First-principles data

PBEsol run on Mg_Al at the Σ3 (112)[1-10] STGB in CsCl-type RhAl, 0.87 nm² per solute atom (remark: not checked against measurements) finished: segregation energy from a substitutional site in bulk RhAl (negative if bound) (most stable site) = 0.07 eV